When Ca/Nb co-substituted wurtzite GaN with cation-site fractions of 25% Ca and 12.5% Nb (zero stress, single Ga30Ca12Nb6N48 SQS, homogeneous polarization switching via the nonpolar h-BN-like phase) is calculated with r2SCAN+rVV10, the transition-state volume per cation is 25.10 Å3, the transition-state c/a ratio is 1.307 and the theoretical electronic band gap (at the transition state) is 1.32 eV.

When a palladium interstitial defect (Pd_{i}) in ordered GeSe0.25S0.75 (P-1) (chemically ordered alloy) is calculated with HSE (remark: a lower state may be missing; a charge may not be stable; this method missed its lab check on levels), the zero-phonon energy for electron capture at a centre of charge +1 is 1.28 eV, the Franck–Condon shift for electron capture at charge +1 is 0.36 eV, the luminescence band maximum for radiative capture of an electron by the defect with charge +1 is 0.92 eV and the FWHM at room temperature of the luminescence from electron capture by a centre of charge +1 is 0.33 eV.

When Ru(CO)5* + O* → Ru(CO)4* + CO2* on Ru(0001) predosed to 10.1 O per nm² (lateral cell area: 1.59 nm²) is calculated with harmonic transition-state theory on optB88-vdW//rev-vdW-DF2 (remark: the same calculation in rev-vdW-DF2 missed its lab check on clean surfaces' barriers; an adsorbed state may be short-lived; the path may rise further; only an estimate, as no saddle converged; may be too fast, as any rise to the separated fragments isn't counted), the log10(kf/s⁻¹) at 200 °C, per site at unit coverages is -6.6, the log10(kf/s⁻¹) at 300 °C, per site at unit coverages is -3.1 and the log10(kf/s⁻¹) at 400 °C, per site at unit coverages is -0.7.

When a surface O atom (bonded to Si, and to Hf of the adsorbate; 0.4 Å below the adsorbate-free surface's top heavy atom) beside the adsorbed product of the step O-Hf(C5H5)(NMe2)2* + N2H4 → O-Hf(C5H5)(NMe2)(NHNH2)* + HNMe2 (earlier: HfCp(NMe2)3 binds at O-H and loses NMe2 as HNMe2) on hydroxylated α-cristobalite SiO2(101) (single silanols, 4.9 OH/nm²) (adsorbate coverage of 0.61 per nm²) is calculated with HSE06 ΔSCF on r2SCAN+rVV10 geometries (remark: its lab check passed, but had no case like this; the product may have lower forms), the EB(O 1s) (adsorbate-free surface E_vac = 0, calibrated to one experimental line) is 536.46 eV and the O 1s relative binding energy (substrate line set to zero) is -1.49 eV.

We ran HSE06 ΔSCF on r2SCAN geometries on a Ga atom (neighbours O at 1.80, 1.91, 1.98, 2.03 and 2.09 Å; nearest metal Ga at 2.99 Å; 2.48 Å from the defect) at interstitial H (charge +1; as a hydroxyl; nearest metals Zn at 2.5 Å, Ga at 2.5 Å, Zn at 2.5 Å, Zn at 2.6 Å and Ga at 2.8 Å) in amorphous gallium zinc oxide with an atomic Ga:Zn ratio of 1:1 (remark: not checked against measurements; a learned potential made the glass; includes a lasting rearrangement of the glass; without the cell's charged background, about 0.2 eV higher per unit of positive charge) and found that its core-electron binding energy shift ΔCEBE of Ga 2p from the Ga mean in the defect-free film is 0.35 eV.

We ran DLPNO-CCSD(T)/CBS//B3LYP-D4 plus ωB97M-V/SMD solvation on HF2⁻ attack on a Si(OH)2F-OSi(OH)3 cluster representing SiO2 with Si–O bond rupture in aqueous medium (associative pathway, 3 additional explicit waters, etchant concentration 1 mol/L) (remark: this method missed its lab check) and found that its base-10 logarithm of the per-bond Eyring rate in s⁻¹ at 25 °C and an etchant concentration of 1 mol L⁻¹ is 5.7.

We ran LAK on r2SCAN geometries on SiGe (F-43m) with V on 3.12% of the Ge sites (7.3×10²⁰ cm⁻³) (ordered alloy, periodic array of neutral dopants, at the undoped r2SCAN lattice, no spin-orbit coupling) (remark: not checked against measurements) and found that its change in energy on doping of the lowest component of the split majority-spin conduction band edge is 0.018 eV, its spectral weight of the lowest-energy component of the split conduction band edge Ec for majority-spin electrons is 52 %, its doping-induced conduction band edge shift ΔEc for the second split level from the bottom (majority spin) is 0.232 eV, its percentage spectral weight of the second-lowest split CBM level, majority-spin channel is 27 %, its majority-spin ΔECB of the third-lowest split conduction band edge level on doping is 0.364 eV and its spectral weight of the third-lowest CBM-derived level (majority spin) is 11 %.

When an isolated P adatom on Nb(110) is calculated with GGA-PBEsol (remark: the same calculation in r2SCAN+rVV10 missed its lab check on barriers), the hopping diffusion barrier E_hop along the lowest-barrier direction is 0.650 eV.

When 2H-phase MoSe2 (P63/mmc) with 4.17% Re-for-Mo substitution (dopant concentration 6.7×10²⁰ cm⁻³) (layered crystal in bulk form, neutral dopant superlattice, r2SCAN+rVV10 cell parameters of the undoped host, SOC excluded) is calculated with TASK on r2SCAN+rVV10 geometries (remark: not checked against measurements), the mean energy Ed − Ev of the Re-derived d level within the conduction band is 1.40 eV, the E_bottom(Re d level in CB) − EV is 1.30 eV, the upper edge of the rhenium d resonance in the conduction band with respect to the valence-band maximum is 1.54 eV, the occupied fraction of the conduction-band rhenium d level is 3.0 % and the Re contribution to the Re d-derived level in the conduction band is 28 %.

When a (210) slab of strontium oxide SrO (Fm-3m) (stepped cleavage, slab 16.2 Å thick, in-plane lattice vectors of 5.16 and 11.54 Å, top strontium atom) is calculated with r²SCAN (remark: may depend on the slab's thickness), the q_Bader is 1.54 e and the minimum Sr-O distance is 2.418 Å.

When gaseous HfCl(OMe) (name: chloro(methoxo)hafnium) is calculated with binary-encounter-Bethe (BEB) theory on G0W0 levels//ωB97X-D3(BJ) (remark: not checked against measurements; the spin-orbit correction may lower a closed shell slightly too much), the σ_max (total electron-impact ionization) is 13.7 Å² and the electron energy at the ionization cross section maximum is 67 eV.

We ran optB88-vdW//rev-vdW-DF2 on the reaction Ru(C6H6)(chd)* → Ru(C6H6)* + chd* on Al-terminated RuAl(100) precovered with 22.3 Ru per nm² (1.61 nm² cell, chd: 1,3-cyclohexadiene) (remark: the same calculation in rev-vdW-DF2 missed its lab check on clean surfaces' barriers; the search may have missed a lower arrangement of the layer; no saddle, and the path may rise further) and found that its barrier along the proposed path, relative to the gas-phase reactant is -4.98 eV.

We ran r2SCAN ΔSCF on r2SCAN+rVV10 geometries on an O atom (bonded to C and Ti, and to Ni of the surface) of intact adsorbed Ti(OiPr)4 on bare NiSi(010), in the setting Pnma, whose b is the shortest axis (coverage 0.44 per nm²) (remark: its lab check passed, but had no case like this; the thin slab distorts; the surface is metastable, as it has a lower form; partly dissociated, with a bond stretched by over 18%) and found that its EB(O 1s) (EF = 0, calibrated to one experimental line) is 531.40 eV.

We ran r2SCAN-D4/SMD//B3LYP-D4 on hydrolytic cleavage of the Si-O linkage of Si(C6H5)(OH)2-OSiH3 by H3O⁺(aq) (cluster model, low-k film or silane monolayer) (associative pathway, 3 additional explicit waters, etchant concentration 1 mol/L) (remark: this method missed its lab check; probably too high, as the hydronium must stay beside the bond) and found that its free energy of activation ΔG_act (25 °C, max. rise from reactants or any prior minimum) is 77.0 kJ/mol and its base-10 logarithm of the per-bond Eyring rate in s⁻¹ at 25 °C and an etchant concentration of 1 mol L⁻¹ is -0.7.

When an Al atom (in C2H6Al; bonded to 2 C, and to 2 O of the surface) of reacted AlMe3 (split into C2H6Al (on Ga and O) and CH3 (on Ga)) on clean β-Ga2O3(010) slab (adsorbate coverage of 0.73 per nm²) is calculated with r2SCAN ΔSCF on r2SCAN+rVV10 geometries (remark: its lab check passed, but had no case like this; the surface is metastable, as it has a lower form; its calibration, in a metal, may not carry over; other products may be lower), the EB(Al 2p3/2) (adsorbate-free surface E_vac = 0, calibrated to one experimental line) is 80.11 eV.

We ran G0W0@ωB97X-D3(BJ)//ωB97X-D3(BJ) on gaseous NiBr (name: nickel monobromide) (remark: not checked against measurements) and found that its ionization energy of occupied level 1, counted from the highest, degenerate levels grouped is 9.0 eV, its ionization energy of occupied level 2, counted from the highest, degenerate levels grouped is 9.0 eV, its ionization energy of occupied level 3, counted from the highest, degenerate levels grouped is 9.1 eV, its ionization energy of occupied level 4, counted from the highest, degenerate levels grouped is 9.4 eV, its ionization energy of occupied level 5, counted from the highest, degenerate levels grouped is 9.7 eV and its ionization energy of occupied level 6, counted from the highest, degenerate levels grouped is 10.7 eV.